1. In2C (Pma2): r2SCAN mean atomic volume 20.9 Å^3/atom
2. InScN2 (P4/mmm): r2SCAN formation energy per atom -0.99 eV atom⁻¹
3. cadmium germanium nitride (CdGeN2) (P4_12_12): r²SCAN+rVV10 rigidity modulus 64 GPa, Young's modulus (Y) 170 GPa
4. AlIn5Nb (P4/mmm): r2SCAN magnetization M 0.00 μB/atom